Computed values

Formula & Case & Theory & Remark & Result \\
\hline
N$_{2}$H$_{4}$* → 2 NH$_{2}$* on acac-precovered Ir(111) (1.9 acac/nm²) & 1.61 nm² cell, acac: acetylacetonate & RPBE//rev-vdW-DF2 & any barrier to entering the layer is left out & E$_{a}$,app (from the gas-phase reactant) -0.44 eV \\
reaction Ru(CH2CHCH2)2(cod)* → Ru(CH2CHCH2)(CH2CCH2)(cod)* + H* on Ru(0001) precovered with 7.5 CO per nm² & 1.59 nm² cell, cod: 1,5-cyclooctadiene & r²SCAN+rVV10//rev-vdW-DF2 & the same calculation in rev-vdW-DF2 missed its lab check on clean surfaces' barriers; any barrier to entering the layer is left out & E$_{a}$,app (from the gas-phase reactant) -1.51 eV \\
bond scission CH$_{3}$CH$_{2}$I(a) → CH$_{3}$CHI(a) + H(a) on Mo(110) with an ethylbenzene adlayer of 1.7 molecules/nm² & 1.75 nm² cell, PhEt: ethylbenzene & r²SCAN+rVV10//rev-vdW-DF2 & the same calculation in rev-vdW-DF2 missed its lab check on clean surfaces' barriers; the barrier may be far too high, as the path may not begin at the reactant's lowest pose; the layer rearranges into a higher form than its reference, and a lower one may exist; the search may have missed a lower arrangement of the layer; the path may rise further; any barrier to entering the layer is left out; only an estimate, as no saddle converged; further bonds break past the saddle; the top lies below the separated reactants or products & E$_{a}$,app (from the gas-phase reactant) -0.88 eV \\
reaction Rh(Me-amd)(CO)2* → Rh(CH3NC(CH3)NCH2)(CO)2* + H* on Rh(111) precovered with 10.2 H per nm² & 1.57 nm² cell, Me-amd: N,N'-dimethylacetamidinate & optB88-vdW//rev-vdW-DF2 & the same calculation in rev-vdW-DF2 missed its lab check on clean surfaces' barriers & E$_{a}$,app (from the gas-phase reactant) -2.45 eV; transition-state destabilisation relative to the clean surface, both energies referenced to the gas (positive = less stable) 0.35 eV \\
the reaction SiH3Cl* → SiH2Cl* + H* on Si-terminated C54-TiSi2(111) precovered with 8.8 Br per nm² & 1.36 nm² cell & RPBE//rev-vdW-DF2 & the layer has a lower arrangement that the search missed; the barrier may be too high, as the path starts above the reactants' lowest state; the surface itself rearranges; counts from the reactant's rearranged layer; the top may be too high, as its layer is in a higher form than the reactant's; the search may have missed a lower arrangement of the layer; may include a further rebuilding of the surface; the layer is metastable & E$_{a}$,app (from the gas-phase reactant) 2.96 eV \\